Calculated properties

clean Si(100)-p(2×2) with buckled dimers, band of the Si-N stretch of N bonded to two C, Hf and Si (one mode per cell) at the reacting site after the step HfCp(NMe2)3 → Hf(C5H5)(NMe2)2* + NMe2*, lateral cell size 1.2 nm²
functional: r2SCAN+rVV10
remark: the product may have lower forms
harmonic frequency: 561 1/cm
harmonic frequency of the deuterated isotopologue (D replacing H): 525 1/cm

the aqueous cleavage of the Si-N bond of SiF3-NHCH3 (a cluster model of SiCN) by HF2⁻, 3 further explicit waters, etchant at 1 mol/L, associative path
functional: ωB97M-V/C-PCM//B3LYP-D4
remark: this method missed its lab check; the change with temperature is unreliable; ωB97M-V's Si-N barriers are far below those from measured etch rates
log10 of the per-bond transition state theory rate in s⁻¹ at 80 °C in 1 M etchant: 5.2